Calculated properties

SrHOI (P63mc) by r2SCAN+D4 → lowest optical phonon at the zone centre (negative if imaginary) 30.30 cm⁻¹, mean electronic relative permittivity 3.276, long-wavelength refractive index (mean over directions) 1.810, birefringence (extraordinary less ordinary index) -0.005
tetragonal TaMoCo6 (P4/mmm, tetragonal) by MACE-MPA-0 (machine-learned potential) → lowest optical phonon at the zone centre (negative if imaginary) 116.5 cm⁻¹
tetragonal ordered Cs2Te0.5Se0.5 (P4/mmm, tetragonal) by PET-OMAD-S (machine-learned potential) → lowest optical phonon at the zone centre (negative if imaginary) 36.86 cm⁻¹
monoclinic Sc2Zn3Al (Cm, monoclinic) by PET-OMAD-S (machine-learned potential) → lowest optical phonon at the zone centre (negative if imaginary) 52.84 cm⁻¹
trigonal In3Al3P2Sb4 (P3m1, trigonal) by DFT (r2SCAN) → lowest optical phonon at the zone centre (negative if imaginary) 27.63 cm⁻¹
orthorhombic TiGeO4 (Cmmm, orthorhombic), on the lattice of HfGeO4 by DFT-PBEsol → lowest optical phonon at the zone centre (negative if imaginary) -146.7 cm⁻¹
trigonal Sn2Ge7Si3 (P3m1, trigonal) by DFT-PBEsol → lowest optical phonon at the zone centre (negative if imaginary) 35.34 cm⁻¹
orthorhombic MgCd2Zn2S5 (Imm2, orthorhombic) by PET-OMat-S (machine-learned potential) → lowest optical phonon at the zone centre (negative if imaginary) 44.09 cm⁻¹